Calculated properties

intermetallic Ni2AuSn2 (11-20) (space group P3m1), d_slab = 8.5 Å; DFT-HSE06; density of electronic states g(E) within roughly 0.2 eV on either side of the Fermi level 0.427 states/eV per atom